First-principles data

Cu$_{2}$Sb (dicopper antimonide), (001) film, about 12 Å thick, with Pb for the outermost Sb / GGA-PBE / D(E) averaged from about 0.2 eV below to about 0.2 eV above E$_{F}$: 0.377 states/eV per atom
hexagonal Cr$_{3}$Te$_{2}$Se(11$\bar{2}$0) (space group P$\bar{6}$m2, no. 187), 7.6 Å film / GGA-PBE / D(E) averaged from about 0.2 eV below to about 0.2 eV above E$_{F}$: 0.353 states/eV per atom / electron spin polarization in an energy window around E$_{F}$: 91.94 % / highest spin magnetic moment among all atomic sites: 4.236 μB
monoclinic GaAl$_{5}$As$_{6}$(100) (space group C2/m, no. 12), 6.7 Å film / DFT-LDA (remark: doubtful) / D(E) averaged from about 0.2 eV below to about 0.2 eV above E$_{F}$: 0.197 states/eV per atom
trigonal Ge$_{3}$C (space group P3m1, no. 156) / GGA-PBE / D(E) averaged from about 0.2 eV below to about 0.2 eV above E$_{F}$: 0.211 states/eV per atom / mean carrier speed at the Fermi energy: 4.300 10⁵ m/s